Computed values

Within rev-vdW-DF2, subsurface interstitial C under the Sc-terminated ScSi(010) surface (axes c < a < b, 1.7 C atoms/nm², most stable site up to 2.15 Å deep) (remark: a host atom moved far off its site) is found to have a max. host atom displacement of 1.46 Å and a lattice distortion energy of the host of 1.54 eV.